Crystal; Space group; Case; Theory; Result
ReBC; P6_3mc; -; optB86b-vdW; density of states within about 0.2 eV of the Fermi level 0.248 states/eV per atom
Zr5CP4; R-3m; at 6 GPa; DFT-LDA; density of states within about 0.2 eV of the Fermi level 0.371 states/eV per atom
MgZnTe2; P4/mmm; -; optB88-vdW; "density of states within about 0.2 eV of the Fermi level 0.372 states/eV per atom; mean Fermi velocity 3.850 10⁵ m/s"
Al2Ag2Sr; I4/mmm; keeping the SrAg2Sn2 lattice; DFT (PBEsol); density of states within about 0.2 eV of the Fermi level 0.587 states/eV per atom
VTi2ZrC4; Pmmm; -3.6% (001) biaxial strain; PBE+SOC; density of states within about 0.2 eV of the Fermi level 0.306 states/eV per atom
AlCuNi6; P4/mmm; -; DFT (PBEsol); "density of states within about 0.2 eV of the Fermi level 1.084 states/eV per atom; spin polarisation near the Fermi level -39.27 %; largest spin moment on one atom 0.418 μB"
Ta6CN2; C2/m; -; DFT-LDA; density of states within about 0.2 eV of the Fermi level 0.404 states/eV per atom
ruthenium; Fm-3m; -; DFT-LDA; "density of states within about 0.2 eV of the Fermi level 1.050 states/eV per atom; mean Fermi velocity 6.966 10⁵ m/s"